## Ba2 Ga3 In1 O8 [R-3m, No. 166]
HSE results
remark: doubtful: it includes the strain energy of another functional's geometry
excess enthalpy over a mechanical mixture of Fd-3m BaIn2O4 and Fd-3m BaGa2O4: 0.776 meV atom⁻¹